4H-silicon carbide, complex of a beryllium-on-silicon substitution and an aluminum-on-silicon substitution, 4H polytype, charge -1, spin 1, on the hexagonal site of Si and the hexagonal site of Si, about C1 symmetry, nucleus: Si with 4 C at 1.84 to 1.90 Å, 1.87 Å from the atom with the most spin by DD-PBE0 on HSE06 geometries (remark: the ground state is unsure; the isotropic part lacks core polarization) -> Fermi-contact hyperfine coupling a for silicon-29 11.7 MHz, ²⁹Si dipolar hyperfine coupling T (A∥ = a_iso + 2T) -0.48 MHz
diamond cubic Si in Fd-3m, Au on Si's site next to Ge on Si's site, charge +1, spin 1, about Cs symmetry, nucleus: Si with 3 Si at 2.34 to 2.36 Å and 1 Au at 2.43 Å, 2.43 Å from the atom with the most spin by DD-PBE0 on HSE06 geometries (remark: the ground state is unsure; the isotropic part lacks core polarization) -> Fermi-contact hyperfine coupling a for silicon-29 -37.6 MHz, ²⁹Si dipolar hyperfine coupling T (A∥ = a_iso + 2T) -14.9 MHz
β-Si3N4 in P63/m, Ge on Si's site next to P on Si's site, charge 0, spin 1/2, about C1 symmetry, nucleus: Si with 4 N at 1.74 Å, 4.52 Å from the atom with the most spin by r2SCAN on HSE06 geometries (remark: this charge is never the stable one; the isotropic part lacks core polarization) -> Fermi-contact hyperfine coupling a for silicon-29 -16.3 MHz, ²⁹Si dipolar hyperfine coupling T (A∥ = a_iso + 2T) -0.91 MHz